First-principles data

* ThSe2O6 (C2/c): hybrid DFT (HSE06) computed lowest direct bandgap 6.00 eV